Task: estimate the HSE06 result for In₂BP₂As (space group No. 8).
Answer: average of the 4 shortest interatomic distances from the B site 2.097 Å